CoScGe, film with its surfaces parallel to the (10-10) planes, film thickness ~11 Å, plane indexed on the ordered lattice, Hf replacing the outermost Sc atoms
functional: DFT-HSE06
remark: doubtful
largest atomic spin magnetic moment: 1.925 μ_B

La₂H₅ (I4₁/amd), (110) surface plane, 3.9 Å thick layer
functional: HISS
remark: doubtful: it includes the strain energy of another functional's geometry
surface energy: 0.81 J m⁻²

AlB2-type YB₂, Ba_Y center, sublattice concentration 1/8
functional: PET-OMAD-S (machine-learned potential)
substitutional energy: 4.51 eV

Zn₃CdTe₄ (R3m), Cd_Te⁰ center (site 4 of 4), 32-atom supercell
functional: DFT-r2SCAN
average outward relaxation of the first-neighbor shell around the defect: 0.036 Å
maximum host-atom displacement: 0.154 Å

MgZn7S4Se4 (Cm), Te substituting for S (site 2 of 4), 1 in 8
functional: DFT-HSE06
computed maximum gap around the Fermi energy: 2.617 eV
computed energy gap between occupied and unoccupied states: 2.617 eV

AlZn₂Ag₄ (Cmmm), In_Al center, sublattice concentration 1/4
functional: DFT-PBEsol
remark: doubtful
density of states within about 0.4 eV of the Fermi energy: 0.277 states/eV per atom

BiSc₄As₂ (P2₁/m), Sb_Bi center, sublattice concentration 1/4
functional: DFT-HSE06
substitutional energy: -0.52 eV

Ga₃InPAs₃ (P1), (010) surface plane, 4.0 Å thick layer
functional: PET-OMat-S (machine-learned potential)
surface energy: 0.42 J m⁻²

RhMnP (Pnma), (001) surface plane, 14.0 Å thick layer
functional: rMS-RPBEl
density of states within about 0.2 eV of the Fermi energy: 0.359 states/eV per atom
spin polarization near EF: -7.91 %
largest atomic spin magnetic moment: 3.739 μ_B

ZnCdSeTe (Pmn2₁)
functional: DFT-HSE06
computed maximum gap around the Fermi energy: 1.310 eV
computed energy gap between occupied and unoccupied states: 1.310 eV

CdTl₂GeS₄ (I-42m), (001) surface plane, 6.5 Å thick layer
functional: DFT-PBEsol
surface energy: 0.79 J m⁻²

Sn₂Al₃RuSc₃ (P-62m), Hf_Sc center, sublattice concentration 1/9
functional: DFT-r2SCAN
density of states within about 0.4 eV of the Fermi energy: 0.282 states/eV per atom